Compound; Symmetry; System; Theory; Remark; Electron affinity (EA) [eV]; measured
gallium(II) selenide (GaSe); -; neutral selenium vacancy (site 2 of 3) in a sheet, 36-atom cell; HSE06@PBE; doubtful; 3.94; -
orthorhombic MgPbS2(010) surface; Pmmn; 17.1 Å film; PBE; -; 3.15; -
zincblende cadmium telluride(110) surface; F-43m; 4.6 Å film; vdW-DF; -; 3.09; CdTe (zinc blende, F-43m): electron affinity = 4.28 eV (300 K)
orthorhombic SnGeSSe(110) surface; Pmc21; 5.8 Å film; PBEsol; -; 3.62; -
antimony tritelluride (Sb2Te3); -; two-dimensional crystal; PBEsol; -; 4.23; -
wurtzite indium(III) antimonide(11-20) surface; P63mc; 9.4 Å film; PBEsol; -; 3.59; InSb (F-43m): electron affinity = 4.59 eV (300 K)
orthorhombic Zn5Se3Te2(100) surface; Imm2; 6.2 Å film; PBEsol; -; 3.75; -
In2TeS; -; two-dimensional crystal; MS2; -; 3.52; -